| formula | functional | remark | result |
|---|---|---|---|
| Mo<sub>0.75</sub>W<sub>0.25</sub>S<sub>2</sub>/HfS<sub>2</sub> bilayer | r2SCAN+rVV10 with HSE06 band edges | - | CBO (Mo<sub>0.75</sub>W<sub>0.25</sub>S<sub>2</sub> − HfS<sub>2</sub>) 0.759 eV |
| MgAl2S4 on WSi2N4 | r2SCAN+rVV10 with HSE06 band edges | - | CBO (MgAl<sub>2</sub>S<sub>4</sub> − WSi<sub>2</sub>N<sub>4</sub>) 0.0194 eV |
| phosphorene/PtTeS bilayer | r2SCAN+rVV10 with HSE06 band edges | unreliable, as it has next to no gap | CBO (phosphorene − PtTeS) 1.16 eV |
| CaI2 on WSe2 | r2SCAN+rVV10 with HSE06 band edges | - | CBO (CaI<sub>2</sub> − WSe<sub>2</sub>) 1.06 eV |
| In2Se3-down/SnSe<sub>2</sub> bilayer | r2SCAN+rVV10 with HSE06 band edges | unreliable, as it has next to no gap | CBO (In<sub>2</sub>Se<sub>3</sub>-down − SnSe<sub>2</sub>) 1.01 eV |
| MoS<sub>2</sub>/MoSe<sub>2</sub> bilayer | r2SCAN+rVV10 with HSE06 band edges | - | CBO (MoS<sub>2</sub> − MoSe<sub>2</sub>) -0.346 eV |
| MgI<sub>2</sub>/HfSSe bilayer | r2SCAN+rVV10 with HSE06 band edges | - | CBO (MgI<sub>2</sub> − HfSSe) 2.28 eV |
| MoTeS/ZrNCl bilayer | r2SCAN+rVV10 with HSE06 band edges | - | CBO (MoTeS − ZrNCl) -0.228 eV |
| PtTe<sub>2</sub>/BiITe bilayer | r2SCAN+rVV10 with HSE06 band edges | unreliable, as it has next to no gap | CBO (PtTe<sub>2</sub> − BiITe) 0.670 eV |
| PtTeS/GaGeTe bilayer | r2SCAN+rVV10 with HSE06 band edges | unreliable, as it has next to no gap | CBO (PtTeS − GaGeTe) -1.10 eV |
| WSTe on ZrSSe | r2SCAN+rVV10 with HSE06 band edges | unreliable, as it has next to no gap | CBO (WSTe − ZrSSe) 1.38 eV |
| WSi<sub>2</sub>N<sub>4</sub>/Bi<sub>2</sub>Te<sub>2</sub>Se bilayer | r2SCAN+rVV10 with HSE06 band edges | - | CBO (WSi<sub>2</sub>N<sub>4</sub> − Bi<sub>2</sub>Te<sub>2</sub>Se) 1.97 eV |